1. HgSe₂ in Fm3̄m: WC calculated band gap 0.0 eV